DFT results

According to r2SCAN, a neutral platinum monovacancy (12-fold site) in B1 La1 Pt3 [No. 6] (30-atom cell, from the pure elements) has a formation energy E$_f$ of 2.3 eV.

At the PBEsol level, a neutral fluorine monovacancy in Cs2 F6 Fe1 Rb1 [No. 225] (30-atom cell) shows a net μ$_{spin}$ per cell of 14 Bohr magnetons and a largest local spin magnetic moment μ$_{spin}$ of 3.923 Bohr magnetons.

According to r2SCAN, Ag6AsPS6 [R3] has an enthalpy of formation of -0.2 eV/atom.

According to r2SCAN, Cd3 S3 Te2 Zn2(010) [No. 8] (6.3 Å film) has a surface energy per unit area of 0.4 J m⁻².

According to r2SCAN, the (001) surface of YZr2N3 [I4/mmm] (13.9 Å film) (remark: doubtful) has a vacuum work function of 2.2 eV.

According to HSE06, a neutral H interstitial in Sc4CSb2 [I4/mmm] (35-atom cell) has a near-Fermi-level density of states (DOS, window half-width ≈ 0.4 eV) of 0.592 states/eV per atom.

According to EAM (force field), Ag4 Pd3 [No. 71] has a Voigt–Reuss–Hill shear modulus of 38.46 GPa, an E$_{VRH}$ of 105.2 GPa, a Voigt-Reuss-Hill Poisson ratio ν$_{VRH}$ of 0.368, a longitudinal acoustic velocity (polycrystalline average) of 4.053 km/s, a v$_t$ (polycrystal) of 1.852 km/s and a θ$_D$ from the mean sound velocity of 247.2 K.

At the r2SCAN+rVV10 level, Au4 Cu5 Ni1(110) [No. 123] (7.9 Å film) shows a near-Fermi-level density of states (DOS, window half-width ≈ 0.2 eV) of 0.387 states/eV per atom.

At the r2SCAN level, tungsten on the niobium site in N7 Nb2 Ta5 [No. 187] (25% W) shows a cell length a of 2.936 Å, a c of 20.16 Å, an average nearest-neighbor distance at the 6-coordinate dopant site of 2.194 Å and an atomic volume change ΔΩ/Ω$_0$ of -0.468 %.

According to HISS, O1 Pd1 Sc3 [No. 140] has a theoretical band-gap energy of 0.0 eV.

According to r2SCAN, Cu1 Se1 Y2 [No. 63] has a volume of 23 A^3/atom.

At the LDA level, the (010) surface of CaCuIn2 [Cmcm] (5.3 Å film) (remark: doubtful) shows a vacuum work function of 2.9 eV.

At the PBEsol level, Co1 Ir2 Mo1 [No. 139] shows a stiffness matrix element C12 of 247.8 GPa, a stiffness matrix element C13 of 222.5 GPa, a stiffness matrix element C33 of 488.2 GPa, a stiffness matrix element C44 of 199.2 GPa, a largest local spin magnetic moment μ$_{spin}$ of 1.064 Bohr magnetons and a Voigt-Reuss-Hill Poisson ratio ν$_{VRH}$ of 0.266.

At the r2SCAN level, Cu2 In1 Ir1 Sc4 [No. 166] shows a near-Fermi-level density of states (DOS, window half-width ≈ 0.4 eV) of 0.588 states/eV per atom.

At the r2SCAN+SOC level, C1 N1 Ta2 [No. 187] (remark: doubtful: it includes the strain energy of another functional's geometry) shows an enthalpy of formation of -0.8 eV/atom.

At the r2SCAN+SOC level, Pt1 Ta5 W4(110) [No. 123] (9.1 Å film) (remark: doubtful: it includes the strain energy of another functional's geometry) shows a surface energy per unit area of 2.9 J m⁻².

According to WC, AlGaSb2O8 [P2] (remark: doubtful: it includes the strain energy of another functional's geometry) has an enthalpy of mixing ΔH$_{mix}$ from the Pnc2 end members GaSbO$_4$ and AlSbO$_4$ of 1.205 meV per atom.

At the r2SCAN level, carbon on the phosphorus site in La1 P1 Rh1 [No. 109] (1 in 10) shows an energy of substitution of 3.4 eV.

At the v2-sregTM level, antimony on the selenium site (3-fold site) in Mn1 Se8 Ti4 [No. 166] (1 in 16) shows a near-Fermi-level density of states (DOS, window half-width ≈ 0.4 eV) of 0.526 states/eV per atom, a spin polarization near the Fermi level of -4.21 %, a net μ$_{spin}$ per cell of 8.654 Bohr magnetons and a largest local spin magnetic moment μ$_{spin}$ of 4.095 Bohr magnetons.

According to BEEF-vdW, Ba1 P1 Zn1(100) [No. 12] (11.4 Å film) (remark: doubtful: it includes the strain energy of another functional's geometry) has a surface energy per unit area of 0.7 J m⁻².

At the r2SCAN level, neutral tin on the germanium site (next to 3 Si and 1 Sn) in C3 Ge3 Si4 Sn2 [No. 1] (24-atom cell, from the pure elements) shows a formation energy E$_f$ of 1.1 eV.

According to r2SCAN+D3(BJ), a neutral Si vacancy (site 2 of 4) in W3Ti5Si8 [Pmm2] (32-atom cell, from the pure elements) has a formation energy E$_f$ of 2.6 eV.

At the PBEsol level, a slab model of the (100) surface of Au3 Ba1 Ge1 (about 12 Å thick (on the ordered crystal's own axes), with Cu for the outermost Au) shows a mean nearest-neighbour distance of 2.595 Å, a distance between the outermost atomic planes of 9.759 Å and a shortest interatomic distance between a substituted site and the remainder of the film of 2.334 Å.

According to PBEsol, N1 O5 Sc5(100) [No. 12] (4.7 Å film) has a vacuum work function of 2.2 eV.

According to MACE-MPA-0 (machine-learned potential), a neutral selenium monovacancy (site 2 of 2) in ordered ZnS$_{0.25}$Se$_{0.75}$ [No. 121] (32-atom cell, from the pure elements) has a formation energy E$_f$ of 3.4 eV.

According to HISS, zirconium on the lanthanum site in As1 La1 O1 Ru1 [No. 129] (12.5% Zr) has a near-Fermi-level density of states (DOS, window half-width ≈ 0.4 eV) of 0.144 states/eV per atom.

According to PET-MAD-S 1.6 (machine-learned potential), a neutral fluorine monovacancy in F3 Pd1 Tl1 [No. 221] (40-atom cell, from the pure elements) has a formation energy E$_f$ of 3.1 eV.

At the r2SCAN level, palladium on the silicon site in Fe2 Si1 [No. 164] (1 in 12) (remark: doubtful: it includes the strain energy of another functional's geometry) shows an energy of substitution of 2.4 eV.

At the r2SCAN level, neutral indium on the niobium site in In1 Mn4 Nb1 [No. 216] (24-atom cell) shows a near-Fermi-level density of states (DOS, window half-width ≈ 0.4 eV) of 0.604 states/eV per atom, a spin polarization near the Fermi level of -18.14 %, a net μ$_{spin}$ per cell of 56.06 Bohr magnetons and a largest local spin magnetic moment μ$_{spin}$ of 3.849 Bohr magnetons.

According to HSE06, a neutral Sn vacancy (next to 3 Se) in Sn3Ge5Se5Te3 [Pm] (32-atom cell, from the pure elements) (remark: doubtful: it includes the strain energy of another functional's geometry) has a formation energy E$_f$ of 2.1 eV.

According to PBEsol, a neutral indium monovacancy (site 8 of 8) in ordered InP$_{0.375}$Sb$_{0.625}$ [No. 160] (48-atom cell, from the pure elements) (remark: doubtful: it relaxed to a cell whose proportions differ from the given one's by over 8%) has a formation energy E$_f$ of 2.4 eV.

At the r2SCAN+SOC level, Pt1 Te2 Ti6(10$\bar{1}$0) [No. 189] (6.2 Å film) shows a vacuum work function of 3.7 eV.